Formula  Symmetry  Case  Functional  Remark  Result
O2 adsorbed on a bare anatase TiO2(001) slab  -  molecular adsorbate, areal density 0.78 nm⁻²  r2SCAN+rVV10  not checked against measurements; the real surface's reconstruction is left out; the surface is metastable, as it has a lower form  adsorption energy (negative if bound) -0.20 eV
TaSi2  No. 180  vanadium diffusing by the vacancy mechanism, occupying the Ta lattice site, associated with a missing Ta atom  r2SCAN  -  Bader charge of V (at the transition state) 0.92 e; magnetic moment of V (at the transition state) 0 μB; relaxation volume (at the transition state) -1.2 Å³; shortest V-Si distance (at the transition state) 2.53 Å; shortest V-Ta distance (at the transition state) 3.24 Å
amorphous In-Ga-Zn oxide (In:Ga:Zn = 1:3:2)  -  O atom (bonded to 1 In, 1 Ga and 2 Zn; 3.07 Å from the defect) at an O vacancy (charge +2; the missing O was bonded to 1 In, 1 Ga and 2 Zn; nearest metals Ga at 2.0 Å, Zn at 2.1 Å, Zn at 2.5 Å, In at 2.7 Å and Ga at 3.5 Å)  r2SCAN  such values missed their lab check; a learned potential made the glass; includes a lasting rearrangement of the glass  quadrupole coupling C_Q of ¹⁷O 2.20 MHz; field-gradient asymmetry η 0.87
monolayer of MoS2  -  one impact of a neutral 25 eV Ne atom, incident along the normal, on a line that passes 1.44 Å from S at the top and 1.89 Å from S at the top, slab at 0 K  r2SCAN molecular dynamics  not checked against measurements; one trajectory, not a mean  number of the slab's bonds left broken 0.00
vitreous SnO2  -  reaction Sn-O + CH3OH → Sn-OCH3 + H-O of one molecule with one Sn-O bond, for one representative 2.13 Å Sn–O bond, attacked Sn coordinated by 6 O, leaving O by 3 Sn, at 99° and 105° to the breaking bond  r2SCAN+rVV10  this method missed its lab check on reaction energies; a learned potential made the glass; other bonds change too; the search is unsure in glasses with a metal; the molecule falls apart with no barrier; the attacked bond doesn't fully break; includes a lasting rearrangement of the glass  reaction energy (from the free gas and the empty glass, negative if favourable) 1.77 eV
bare Ni(111)  -  ordered monolayer of the phosphonic acid C11H25O3P (R-PO(OH)2 → RPO3H* + ½ H2, R = undecyl), 4.81 molecules per nm², 1 per cell  optB88-vdW on rev-vdW-DF2 geometries  not checked against measurements  reaction energy per molecule (from the uncoated surface and the gas, negative if favourable) -2.83 eV
anatase TiO2 (I41/amd) with W on 6.25% of the Ti sites (1.8×10²¹ cm⁻³)  -  periodic array of neutral dopants, at the undoped r2SCAN lattice, no spin-orbit coupling  LAK on r2SCAN geometries  not checked against measurements  Fermi level above the conduction band edge (undoped host with as many electrons in jellium) 0.604 eV
the reaction MoH2Cp2* → MoH2(cyclo[CCHCHCHCH])(Cp)* + H* on Si-terminated tetragonal MoSi2(112) precovered with 6.1 Cl per nm²  -  1.65 nm² cell  optB88-vdW//rev-vdW-DF2  the same calculation in rev-vdW-DF2 missed its lab check on clean surfaces' barriers; the surface itself rearranges; the layer rearranges into a higher form than its reference, and a lower one may exist; the search may have missed a lower arrangement of the layer; may include a further rebuilding of the surface  energy of the transition state relative to the gas-phase reactant 0.85 eV
SiO2  No. 92  (101) face, α-cristobalite structure, 16.1 Å slab, relaxed in the 1×1 cell, cut between atomic planes 0.43 Å apart, with O outermost on both sides, for the O atom 0.82 Å below the outermost atom  r2SCAN  may depend on the slab's thickness; the slab may have begun to change phase, so it may depend on the thickness; the clean faces are a reconstruction, which may need heat to form  outward displacement from the bulk site -0.16 Å; lateral displacement from the bulk site 1.13 Å; Bader charge -1.62 e; shortest O-Si distance 1.621 Å
amorphous indium gallium zinc oxide with an atomic ratio of In:Ga:Zn = 1:3:6  -  O atom (bonded to 2 Ga and 1 Zn; 2.66 Å from the defect) at interstitial H (charge -1; as a hydroxyl; nearest metals Ga at 2.5 Å, Zn at 2.7 Å, Ga at 2.8 Å, Zn at 2.9 Å and In at 2.9 Å)  LAK on r2SCAN geometries  such values missed their lab check; a learned potential made the glass; metals trap two of the electrons, and in HSE06 such forms are almost never as stable as charge +1; includes a lasting rearrangement of the glass  quadrupole coupling C_Q of ¹⁷O 6.12 MHz
aqueous [CuF2(H2O)4]⁺  -  octahedral, triplet  ωB97M-V/SMD//B3LYP-D4 with 12 explicit outer waters  a species often fell apart among outer waters  total intrinsic atomic orbital charge on the outer waters 0.51 e
low-density a-InGaZnO4 model with ρ = 4.75 g·cm⁻³  -  O atom (of a hydroxyl; neighbours Ga at 1.97 Å (which has 4 O), In at 2.14 Å (5 O), Zn at 2.47 Å (4 O); H at 0.981 Å; 0.98 Å from the defect) at interstitial H (charge +1; as a hydroxyl; nearest metals Ga at 2.4 Å, In at 2.7 Å, Zn at 2.9 Å, In at 2.9 Å and Zn at 3.2 Å), spectrum broadened by 1 eV, photon energies calibrated using the experimental ZnO peak  r2SCAN with a full core hole  not checked against measurements; a learned potential made the glass  peak cross-section of the O K-edge absorption (the only peak) 1.99 Mb
4H-SiC  No. 186  complex of B at the Si position and Ga at the Si position, 4H polytype, charge -1, spin 1/2, on the hexagonal site of Si and the hexagonal site of Si, about C1 symmetry, nucleus: Si with 4 C at 1.89 to 1.90 Å, 1.89 Å from the atom with the most spin  PBEsol on HSE06 geometries  -  net spin on the atom (in its Voronoi cell) 0.010 electrons
bare Ta(110)  -  Cl atom (bonded to 4 Ta of the surface) of reacted TaCl5 (split into Cl3Ta (on Ta) and 2 × Cl (on Ta)), coverage 0.81 per nm²  PBEsol ΔSCF on r2SCAN+rVV10 geometries  its lab check passed, but had no case like this; other products may be lower  core-level Cl 2p3/2 binding energy (from the Fermi level, calibrated to one measured line) 199.89 eV
decomposition of adsorbed Ta(CH3)(NH3)Cl2 to adsorbed Ta(CH3)(NH2)Cl2 and adsorbed H on the nitrogen-terminated (10-11) face of ε-TaN  -  -  rev-vdW-DF2  this method missed its lab check  activation barrier from the adsorbed reactant 0.96 eV
amorphous In-Ga-Zn oxide (In:Ga:Zn = 1:2:1)  -  nearest metal to an H on metal at an O vacancy holding one H (charge -1; with two electrons trapped on metals)  r2SCAN ΔSCF  not checked against measurements; a learned potential made the glass; some sites may ionize in a larger cell; some sites include a lasting rearrangement of the glass; most sites are probably less stable than at charge +1  scatter (1σ) of the core-level Zn 2p binding-energy shift (over 9 sites where that is Zn) 0.25 eV